HISS gives the H_i–Zn_Al pair in wurtzite AlN (total spin moment of 1 μB in the -1 charge state and 0 μB in the -2 charge state) (remark: one charge is never the lowest (negative U); the pair isn't bound at some charges) a mass-weighted lattice relaxation ΔQ between the -1 and -2 charge states of 1.57 amu^½ Å and a largest shift in atomic position between the relaxed -1 and -2 charge states of 0.31 Å. HISS gives the point defect Tc_Mg in MgO (space group Fm-3m, cubic) (total spin moment of 3 μB in the +2 charge state and 2 μB in the +1 charge state) a mass-weighted lattice relaxation ΔQ between the +2 and +1 charge states of 1.06 amu^½ Å and a largest shift in atomic position between the relaxed +2 and +1 charge states of 0.10 Å. HISS gives the F_i–Zn_Si pair in diamond cubic Si (space group Fd-3m, cubic) (total spin moment of 1 μB in the 0 charge state and 0 μB in the -1 charge state) a mass-weighted lattice relaxation ΔQ between the 0 and -1 charge states of 2.03 amu^½ Å and a largest shift in atomic position between the relaxed 0 and -1 charge states of 0.25 Å. HSE06 predicts that a gallium vacancy near the interface of Al2O3 with the (110) surface of In0.5Ga0.5As (site 1.0 Å inside In0.5Ga0.5As from interface 1, where the upper (110) face of In0.5Ga0.5As meets Al2O3, with 3 As and 1 O nearest neighbours) (remark: one site in one model; one charge is only metastable; includes a wider rearrangement of the stack; not converged with the cell's size; this method missed its lab check; includes rebonding) has a 1D configuration coordinate offset ΔQ, charge states -1/-3 of 24.1 amu^½ Å.